Calculated properties

With r2SCAN+rVV10, we obtain for the band of the bend of OH bonded to Si (mixed with the Si-O stretch of OH bonded to Si; motion of the slab's own bonds; the lower in wavenumber of 2 such; one mode per cell) at the reacting site before the step O-SiMe3* + AlMe3 → O-AlMe2* + SiMe4 (earlier: SiMe3(NMe2) binds at O-H and loses NMe2 as HNMe2) on α-cristobalite SiO2(101) with 4.9 single silanols per nm² (1.6 nm² cell) (remark: such values missed their lab check in r2SCAN+rVV10) an ω_harm of 885 cm^-1.